Calculated properties

Formula  System  Theory  Remark  Thermodynamic transition level ε(-2/-3) relative to the 4H-SiC valence band maximum [eV]  EC − ε(-2/-3) of 4H-SiC [eV]  Defect level (-2/-3) above EV of a-SiO2 [eV]  Separation between the amorphous SiO2 conduction-band edge and the -2/-3 trap level, EC − Et [eV]
Ti substituting for Si close to the interface of SiO2 with the polar 4H-SiC surfaces  SiC side of interface 2 between C-face 4H-SiC(000-1) and SiO2, depth 1.3 Å, site with bonds to 4 C  HSE06  one site in one model; one charge is only metastable; includes a wider rearrangement of the stack; not converged with the cell's size; its depth differs with its charge  4.35  -1.21  6.71  0.76